Simulation summary

## YCH (space group C2/m)
r2SCAN results
relative spread of the superconducting gap Δk across the Fermi surface in r2SCAN: 59 %
ξ0 (clean limit, r2SCAN): 316 nm
r2SCAN London penetration depth λL in the clean limit: 69 nm
λ⟨ω²⟩ (r2SCAN): 1657 meV²
logarithmically averaged phonon energy ħω_log: 31.2 meV

## La10Dy2Al3Sn (space group Pm)
r2SCAN results
relative spread of the superconducting gap Δk across the Fermi surface in r2SCAN: 27 %
clean-limit coherence length: 82 nm
r2SCAN London penetration depth λL in the clean limit: 140 nm
λ⟨ω²⟩ (r2SCAN): 66 meV²
ω_log (r2SCAN): 7.7 meV

## PdScH3 (space group Cmcm)
r2SCAN results
relative spread of the superconducting gap Δk across the Fermi surface in r2SCAN: 47 %
ξ0 (clean limit, r2SCAN): 43 nm
r2SCAN London penetration depth λL in the clean limit: 53 nm
λ⟨ω²⟩ (r2SCAN): 3848 meV²
logarithmically averaged phonon energy ħω_log: 33.8 meV

## Bi3Th (space group Pm-3m)
r2SCAN results
relative spread of the superconducting gap Δk across the Fermi surface in r2SCAN: 46 %
ξ0 (clean limit, r2SCAN): 200 nm
r2SCAN London penetration depth λL in the clean limit: 48 nm
λ⟨ω²⟩ (r2SCAN): 29 meV²
logarithmically averaged phonon energy ħω_log: 3.7 meV

## BeRh2 (space group I4/mmm)
r2SCAN results
relative spread of the superconducting gap Δk across the Fermi surface in r2SCAN: 58 %
ξ0 (clean limit, r2SCAN): 117 nm
London penetration depth λL in the clean limit: 37 nm
λ⟨ω²⟩ (r2SCAN): 297 meV²
ω_log (r2SCAN): 19.2 meV

## A15 Nb3Te
r2SCAN results
relative spread of the superconducting gap Δk across the Fermi surface in r2SCAN: 35 %
ξ0 (clean limit, r2SCAN): 122 nm
r2SCAN London penetration depth λL in the clean limit: 55 nm
λ⟨ω²⟩ (r2SCAN): 261 meV²
ω_log (r2SCAN): 18.8 meV